SnMgGe2N4 (space group Cm)
functional: GGA-PBE
hole mass (harmonic mean over directions): 0.798 m_e

Ca2WMoO8 (space group C2), -3.6% uniaxial strain along [010]
functional: optB88-vdW
hole mass (harmonic mean over directions): 3.247 m_e

silica (space group C2, monoclinic)
functional: GGA-PBEsol
remark: doubtful
hole mass (harmonic mean over directions): 4.661 m_e

BaCaTi₂O₆ (space group Amm2, orthorhombic), under biaxial strain of -1.5% in the (001) plane, other dimensions fixed
functional: LDA
hole mass (harmonic mean over directions): 1.263 m_e

PbSrSn2O6 (space group P4/mmm)
functional: SCAN
remark: doubtful
hole mass (harmonic mean over directions): 1.355 m_e

K₄ZnHgCl₈ (space group Pm, monoclinic)
functional: r²SCAN
remark: doubtful
hole mass (harmonic mean over directions): 1.395 m_e

Al2BAs3 (space group P3m1)
functional: r²SCAN
hole mass (harmonic mean over directions): 0.244 m_e

ordered LiCl₀.₈Br₀.₂ (space group I4/mmm, tetragonal)
functional: LDA (VWN)
hole mass (harmonic mean over directions): 0.941 m_e

ordered Si₀.₅Ge₂.₅N₄ (space group I4̄, tetragonal), +2% (001) biaxial strain
functional: GGA-PBE
remark: doubtful
hole mass (harmonic mean over directions): 1.588 m_e

tin(II) bromide (space group Pnma, orthorhombic), in the unit cell of SnCl₂
functional: rev-vdW-DF2
remark: doubtful
hole mass (harmonic mean over directions): 1.887 m_e

LiInHf₂O₆ (space group Pmm2, orthorhombic), under 6 GPa
functional: GGA-PBEsol
remark: doubtful
hole mass (harmonic mean over directions): 2.304 m_e

KSrCO3F (space group P-6m2), +4.5% uniaxial strain along [0001]
functional: LDA
remark: doubtful
hole mass (harmonic mean over directions): 1.570 m_e

Mg2CdZn2O5 (space group R3m)
functional: r²SCAN
hole mass (harmonic mean over directions): 0.906 m_e

ScTiTaO₆ (space group P4₂nm, tetragonal)
functional: RPBE
hole mass (harmonic mean over directions): 2.379 m_e

BaPbZr₂O₆ (space group Amm2, orthorhombic)
functional: r²SCAN
remark: doubtful
hole mass (harmonic mean over directions): 1.664 m_e

CaCdF4 (space group P4/mmm)
functional: GGA-PBE
hole mass (harmonic mean over directions): 2.029 m_e

ordered In₀.₄Ga₀.₆P (space group R3m, rhombohedral)
functional: LDA
hole mass (harmonic mean over directions): 0.194 m_e

8H-SiC (space group P63mc), -3% uniaxial strain along [0001]
functional: GGA-PBEsol
hole mass (harmonic mean over directions): 0.518 m_e
energy relative to the unstrained cell: 16.75 meV/atom
uniaxial stress, positive in tension: -16.68 GPa
experiment: unstrained SiC (alpha, wurtzite, P63mc): hole mass = 1 m_e (300 K)

B1 silver chloride, [110] axis strained uniaxially by -1.5%
functional: GGA-PBEsol
remark: doubtful
hole mass (harmonic mean over directions): 0.647 m_e

Sr₂HfSnO₆ (space group Fm3̄m, cubic)
functional: GGA-PBEsol
remark: doubtful
hole mass (harmonic mean over directions): 1.160 m_e

GaAl4As5 (space group I-4)
functional: GGA-PBE
hole mass (harmonic mean over directions): 0.196 m_e

CaAl₂ZrO₆ (space group Imm2, orthorhombic)
functional: GGA-PBEsol
hole mass (harmonic mean over directions): 1.162 m_e

PbSiO4 (space group P21)
functional: GGA-PBE
remark: doubtful
hole mass (harmonic mean over directions): 6.438 m_e

AuAsF₄ (space group Cmmm, orthorhombic)
functional: r²SCAN+D3(BJ)
remark: doubtful
hole mass (harmonic mean over directions): 0.892 m_e

ordered In₀.₅Al₁.₅O₃ (space group C2/m, monoclinic)
functional: LDA
remark: doubtful
hole mass (harmonic mean over directions): 1.329 m_e

Pb₇Se₆Te (space group C2/m, monoclinic)
functional: GGA-PBEsol
remark: doubtful: the gap is so narrow that the bands may be inverted
hole mass (harmonic mean over directions): 0.097 m_e

rubidium fluorosilicate (space group Fm3̄m, cubic)
functional: MS2
remark: doubtful
hole mass (harmonic mean over directions): 9.299 m_e

AlB5N6 (space group Cm), +1.6% biaxial strain in the (001) plane
functional: GFN1-xTB (tight binding)
remark: doubtful
hole mass (harmonic mean over directions): 2.177 m_e

MgSn₂TeO₆ (space group Fm3̄m, cubic)
functional: LDA
hole mass (harmonic mean over directions): 0.545 m_e

Ag₂TaNbO₆ (space group Cm, monoclinic)
functional: GGA-PBE
remark: doubtful
hole mass (harmonic mean over directions): 1.694 m_e

GeTi₂O₆ (space group C222, orthorhombic)
functional: GGA-PBE
remark: doubtful
hole mass (harmonic mean over directions): 2.336 m_e

HfSi2O6 (space group C222), +2% uniaxial strain along [010], other dimensions held
functional: GGA-PBE
remark: doubtful
hole mass (harmonic mean over directions): 2.058 m_e